A freestanding sheet of monoclinic Al2S2Se in C2/m, no. 12 (1 monolayer) was studied in HSE06+D3, where its nearest-neighbor distance averaged over all atoms equals 2.289 Å, its thickness d from the bottommost to the topmost atom equals 3.141 Å, its a equals 3.542 Å and its b equals 6.039 Å.
Within r2SCAN, a (11-20)-oriented surface of rhombohedral YNiAl4Ge2 in R-3m, no. 166 (t_film = 10.2 Å) is found to have a nearest-neighbor distance averaged over all atoms of 2.484 Å, a film thickness (nucleus to nucleus) of 8.559 Å and a minimum interatomic distance of 2.335 Å.
The (110) surface of Hf5Zn in P4/mmm (4.4 Å film) was studied in r2SCAN, where its nearest-neighbor distance averaged over all atoms equals 2.873 Å, its film thickness (nucleus to nucleus) equals 2.212 Å and its minimum interatomic distance equals 2.806 Å.
A (1 0 0)-oriented surface of tetragonal FeRh2Co in I-4m2, no. 119 (t_film = 3.6 Å) was studied in PBEsol, where its nearest-neighbor distance averaged over all atoms equals 2.448 Å, its film thickness (nucleus to nucleus) equals 2.039 Å and its minimum interatomic distance equals 2.428 Å.
Within r2SCAN, a (1 0 0)-oriented surface of monoclinic Y3Ag8 in C2/m, no. 12 (t_film = 9.1 Å) is found to have a nearest-neighbor distance averaged over all atoms of 2.897 Å, a film thickness (nucleus to nucleus) of 8.598 Å and a minimum interatomic distance of 2.822 Å.
Within r2SCAN, the (010) surface of FeCo6Ni2 in Immm (11.0 Å film) is found to have a nearest-neighbor distance averaged over all atoms of 2.379 Å, a film thickness (nucleus to nucleus) of 9.527 Å and a minimum interatomic distance of 2.309 Å.
A (1 0 0)-oriented surface of orthorhombic PbTi2O5 in Pmmn, no. 59 (t_film = 7.4 Å) was studied in HSE06, where its nearest-neighbor distance averaged over all atoms equals 1.842 Å, its film thickness (nucleus to nucleus) equals 5.803 Å and its minimum interatomic distance equals 1.690 Å.
A (1 1 0)-oriented surface of orthorhombic La2Ni3 in Cmce, no. 64 (t_film = 8.8 Å) was studied in PBEsol, where its nearest-neighbor distance averaged over all atoms equals 2.494 Å, its film thickness (nucleus to nucleus) equals 7.592 Å and its minimum interatomic distance equals 2.327 Å.
A (101) surface slab of CaCu4Zn2 (~8 Å thick, indexed on the ordered crystal's axes, outermost Cu replaced by Au) was studied in PBEsol, where its nearest-neighbor distance averaged over all atoms equals 2.521 Å, its thickness d from the bottommost to the topmost atom equals 6.534 Å and its substituent–host nearest-neighbor distance in the film equals 2.519 Å.
A (1 0 0)-oriented surface of tetragonal MgPd5Zn2 in I4/mmm, no. 139 (t_film = 10.2 Å) was studied in r2SCAN, where its nearest-neighbor distance averaged over all atoms equals 2.600 Å, its film thickness (nucleus to nucleus) equals 8.425 Å and its minimum interatomic distance equals 2.515 Å.
A (10-10) surface slab of Ca2YGa6 (~13 Å slab cut parallel to {11-20} of the hexagonal parent structure, with Cd occupying the outermost Ca sites) was studied in PBEsol, where its nearest-neighbor distance averaged over all atoms equals 2.732 Å, its thickness d from the bottommost to the topmost atom equals 11.39 Å and its substituent–host nearest-neighbor distance in the film equals 3.044 Å.
Within HSE06, a (11-20)-oriented surface of rhombohedral potassium azide in R-3m, no. 166 (t_film = 6.2 Å) is found to have a nearest-neighbor distance averaged over all atoms of 1.565 Å, a film thickness (nucleus to nucleus) of 3.998 Å and a minimum interatomic distance of 1.173 Å.
The (100) surface of WCoNi2 in I4/mmm (5.2 Å film) was studied in PBEsol, where its nearest-neighbor distance averaged over all atoms equals 2.439 Å, its film thickness (nucleus to nucleus) equals 3.437 Å and its minimum interatomic distance equals 2.426 Å.
Within PBEsol, a (110) surface slab of HfAl (≈12 Å thick, Hf → Zr substitution at the outermost Hf sites) is found to have a nearest-neighbor distance averaged over all atoms of 2.722 Å, a thickness d from the bottommost to the topmost atom of 10.90 Å and a substituent–host nearest-neighbor distance in the film of 2.809 Å.
A (10-10)-oriented surface of trigonal NaTl2CrCl6 in P-3m1, no. 164 (t_film = 11.9 Å) was studied in HSE06, where its nearest-neighbor distance averaged over all atoms equals 2.553 Å, its film thickness (nucleus to nucleus) equals 10.01 Å and its minimum interatomic distance equals 2.334 Å.
A freestanding sheet of hexagonal Ga2TeS in P6_3mc, no. 186 (4 ML) was studied in r2SCAN+D3(BJ), where its nearest-neighbor distance averaged over all atoms equals 2.462 Å, its thickness d from the bottommost to the topmost atom equals 29.08 Å and its mean interlayer spacing ⟨d⟩ equals 8.116 Å.